Simulation summary

Calculations on a two-dimensional structure of monoclinic ordered HfPtS<sub>1.5</sub>Se<sub>2.5</sub> (space group No. 8) (layer count 1) with HSE06+D3 yield a cleaving energy of 0.28 J m⁻².
Calculations on orthorhombic Fe<sub>2</sub>Pt<sub>3</sub> (space group No. 43) with r2SCAN+rVV10 yield a calculated bandgap energy of 0.00 eV.
Calculations on antimony at the copper position (SbCu) in roquesite (copper indium disulfide) (on 1 of 8 sublattice sites) with HSE12s yield a calculated largest energy gap near the Fermi level of 1.029 eV and a calculated HOMO-LUMO gap of 1.029 eV. As measured, undoped CuInS2 (I-42d) has a band gap of 1.55 eV (bulk).
Calculations on monoclinic Ga<sub>5</sub>PNAs<sub>2</sub>Sb (space group No. 8) with DFT-r2SCAN yield a ΔE<sub>f</sub> of -0.29 eV per atom.